We ran r2SCAN on crystalline Os₃Ti deposited on amorphous HfO₂ (remark: a learned potential made the glass) and found that its electrode work function (WF) after interface cleavage is 4.252 eV and its work per unit area to separate the interface without relaxation is 3.232 J m-2.

When crystalline Au on amorphous HfO2 with 7 O/nm² between them is calculated with r2SCAN (remark: a learned potential made the glass), the electrode work function (WF) after interface cleavage is 6.532 eV and the work per unit area to separate the interface without relaxation is 2.432 J m-2.

When crystalline Ir deposited on amorphous ZrO₂, with 4.5 interfacial O atoms per nm² is calculated with r2SCAN (remark: a learned potential made the glass), the electrode work function (WF) after interface cleavage is 6.285 eV and the work per unit area to separate the interface without relaxation is 1.955 J m-2.

When Ba₃Co deposited on amorphous HfO₂ is calculated with r2SCAN (remark: a learned potential made the glass), the electrode work function (WF) after interface cleavage is 2.366 eV.